compound, functional, reaction enthalpy at 298 K [eV]
reaction MoCp(CO)2(NO)(g) + 6 O2(g) → Mo(s) + 7 CO2(g) + 5/2 H2(g) + NO(g), CCSD(T) with measured sublimation enthalpies, -25.48